Computed values

TASK gives GaAlS2Te (Imm2) (1/1 superlattice) a hole eff. mass (directional harmonic avg.) of 1.958 mₑ and an optical transition energy (median) of 7.151 eV. MS1 gives NdGa2Sb (P4/mmm) (remark: doubtful: the cells may be in different spin or electronic states, so their differences needn't come from the stated change) a magnetic moment per atom of 0.84 μB per atom. HSE06 gives Al3CuAg2W2 (P4mm) (remark: doubtful: the average over energy may be far from the value at the Fermi level itself, and can even change the other way) an electronic density of states near the Fermi level (within about 0.4 eV) of 0.409 states/eV per atom. PBEsol predicts that Al4Co2Mn (P4/mmm) (remark: not the ground state) has a magnetic moment per atom of 0.20 μB per atom. r²SCAN gives Ni2MnTa (I4/mmm) a magnetic moment per atom of 0.71 μB per atom. r²SCAN gives SrAsH (R3m) a lattice constant a of 4.766 Å, a c lattice constant of 10.25 Å, a crystal density of 4.040 g/cm^3, a ⟨d_NN⟩ of 1.947 Å and an avg. distance from Sr to its 3 NNs of 2.757 Å. PET-OMat-S (machine-learned potential) predicts that Hf2RuRh (P4/mmm) (4 + 4 superlattice) has a heat of formation of -0.81 eV atom⁻¹. PET-MAD-S 1.6 (machine-learned potential) gives Sr4CaCdN2Bi2 (P4/mmm) (2/2 superlattice) a volume per atom of 26.2 A^3/atom. LDA gives MgPb2SnSe2S2 (Cm) (1 + 1 superlattice) (remark: doubtful: it includes the strain energy of another functional's geometry) a heat of formation of -0.79 eV atom⁻¹. PBEsol gives GaPd2Sr2 (Fdd2) a theoretical VBM–CBM gap of 0.00 eV. rev-vdW-DF2 predicts that a sheet of ZnSnO3 (two layers, parallel, O over a deeper O) (remark: doubtful) has a workfunction of 5.78 eV. LDA predicts that Ga2Co3Fe (Cmmm) has an electronic density of states near the Fermi level (within about 0.4 eV) of 0.744 states/eV per atom, a spin polarization around the Fermi energy of -19.07 % and a largest atomic spin magnetic moment of 2.678 Bohr magnetons. SCAN predicts that Zn2VSe4 (I-4) has a theoretical VBM–CBM gap of 0.00 eV. r²SCAN gives Fe2MnGe (P4/mmm) a heat of formation of -0.10 eV atom⁻¹. LDA predicts that Mo3Mg (Pm-3n) has a theoretical VBM–CBM gap of 0.00 eV. PBEsol gives TmNaS2 (R-3m) a heat of formation of -1.69 eV atom⁻¹. PBEsol predicts that Pt2IrMn (P4/mmm) (remark: not the ground state) has a theoretical VBM–CBM gap of 0.00 eV. PBEsol gives GaMn2Co4Si (P4/mmm) (1/1 superlattice) a volume per atom of 10.9 A^3/atom. GLLB-SC gives Mg2SeS (Pmc2_1) (1/1 superlattice) (remark: doubtful) a hole eff. mass (directional harmonic avg.) of 0.829 mₑ. HSE06 predicts that PtFr2H2 (I4/mmm) has a volume per atom of 28.4 A^3/atom. PBEsol predicts that Pb2PtYb (P4/mmm) (remark: doubtful: two programs disagree under PBEsol) has an electronic density of states near the Fermi level (within about 0.4 eV) of 0.445 states/eV per atom. HSE06 gives PbBa8GeP2 (P4/mmm) (2/2 superlattice) a volume per atom of 42.0 A^3/atom. r2SCAN+rVV10 predicts that Sr3Pb3N2Bi2 (P-6m2) (1/1 superlattice) has a heat of formation of -0.50 eV atom⁻¹. HISS gives TaNbPt2Se6Te2 (P3m1) (2 + 2 superlattice) an electronic density of states near the Fermi level (within about 0.4 eV) of 0.273 states/eV per atom. PBEsol predicts that Fe3Co3Ni2 (P2/m) (1 + 1 superlattice) has a volume per atom of 10.7 A^3/atom. SevenNet-0 (machine-learned potential) predicts that LaNiSiN (P4/nmm) has a heat of formation of -0.97 eV atom⁻¹. PBEsol+DMFT gives Mn2Mo2VTaGe2 (P-4m2) (1/1 superlattice) a largest paramagnetic-state d-shell local moment at long times of 1.267 Bohr magnetons, a maximum instantaneous local moment of a d shell of 2.321 Bohr magnetons and a quasiparticle mass renormalisation of 2.019. PET-OMat-S (machine-learned potential) gives SnNi2Gd2Ge (P-6m2) (1/1 superlattice) an elastic Debye temperature θ_D of 232.6 K. PBEsol gives AuPd2Ni2 (Pmmm) (1/1 superlattice) a volume per atom of 13.5 A^3/atom. r²SCAN predicts that In2SbAs (P4/mmm) (3/3 superlattice) has a volume per atom of 25.7 A^3/atom. HSE06 gives FeIr4ZnGa2 (P4/mmm) a magnetic moment per atom of 0.56 μB per atom. PBEsol gives MoPdCoNiGe2 (P4mm) (1 + 1 superlattice) a heat of formation of -0.25 eV atom⁻¹.